Formula & Symmetry & Method & Reflectance (450 nm) [%] & Reflectance (550 nm) [%] & Reflectance (633 nm) [%] & Reflectance (650 nm) [%] \\
\hline
Y$_{3}$Pt$_{5}$Si (yttrium platinum silicide) & Imma, No. 74 & DFT (r2SCAN) & 43 & 48 & 52 & 53 \\
La4IrSn2 & C2/m & DFT (r2SCAN) & 46 & 46 & 51 & 51 \\
MoNiB$_{2}$ (molybdenum nickel boride) & P2$_{1}$/m, No. 11 & DFT (r2SCAN) & 50 & 52 & 55 & 55 \\
CaAu$_{5}$In intermetallic & I$\bar{4}$m2, No. 119 & DFT (r2SCAN) & 57 & 69 & 68 & 67 \\
Sc$_{6}$PdAs$_{2}$S$_{3}$ & C2/m, No. 12 & DFT (r2SCAN) & 31 & 35 & 35 & 35 \\
ScAu4Al3 & R-3m & DFT (r2SCAN) & 59 & 62 & 62 & 62 \\
NaCuTeSe$_{3}$ & P2$_{1}$/m, No. 11 & r2SCAN+rVV10 & 45 & 47 & 46 & 46 \\
AgCu2TiS4 & I-42m & DFT (r2SCAN) & 39 & 31 & 33 & 33 \\
Rh$_{6}$Ga$_{5}$Sn intermetallic & Cmmm, No. 65 & DFT (r2SCAN) & 47 & 47 & 48 & 49 \\
Sc$_{2}$CuAl$_{3}$ intermetallic & Pmm2, No. 25 & DFT (r2SCAN) & 43 & 47 & 56 & 57 \\
KCuTeSe$_{3}$ & P2$_{1}$/m, No. 11 & r2SCAN+rVV10 & 43 & 45 & 40 & 39 \\
ZrNi5B2 & Immm & DFT (r2SCAN) & 60 & 64 & 63 & 64 \\
AgCuSn$_{2}$Te$_{4}$ (silver copper tin telluride) & Fmm2, No. 42 & r2SCAN+rVV10 & 38 & 34 & 37 & 38 \\
La$_{3}$PdAu$_{3}$ intermetallic & Imm2, No. 44 & DFT (r2SCAN) & 42 & 42 & 53 & 54 \\
ScTi$_{2}$Co$_{2}$ intermetallic & P4/mbm, No. 127 & DFT (r2SCAN) & 56 & 53 & 52 & 52 \\
La$_{5}$Al intermetallic & Cmmm, No. 65 & DFT (r2SCAN) & 70 & 73 & 71 & 72 \\
LaFe$_{6}$Si$_{6}$ (lanthanum iron silicide) & P6/mmm, No. 191 & DFT (r2SCAN) & 45 & 50 & 47 & 47 \\
BaMgIrSi (barium magnesium iridium silicide) & P4/nmm, No. 129 & DFT (r2SCAN) & 33 & 41 & 47 & 48 \\
Co$_{4}$Ni intermetallic & Immm, No. 71 & DFT (r2SCAN) & 57 & 62 & 67 & 67 \\
InV2Cl6 & P-31m & r2SCAN+U+rVV10 & 13 & 10 & 8 & 8 \\
CaYSi$_{4}$ (calcium yttrium silicide) & Immm, No. 71 & DFT (r2SCAN) & 51 & 61 & 68 & 69 \\
AuSnF (gold tin fluoride) & C2, No. 5 & DFT (r2SCAN) & 46 & 54 & 53 & 52 \\
Y$_{3}$Au$_{7}$Ga$_{4}$ intermetallic & C2/m, No. 12 & DFT (r2SCAN) & 53 & 57 & 61 & 61 \\
AgZn$_{6}$Al$_{3}$ intermetallic & P$\bar{3}$m1, No. 164 & DFT (r2SCAN) & 83 & 82 & 84 & 84 \\